Computed values

CaB2C2 in I4/mcm
functional: derived from r2SCAN and from AFQMC on cohesion (with the RPA's size correction)
AFQMC cohesive energy density: 0.583 eV/Å³

BeCdGe2P4 in I-4
functional: derived from r2SCAN and from AFQMC on cohesion (with the RPA's size correction)
AFQMC cohesive energy density: 0.1793 eV/Å³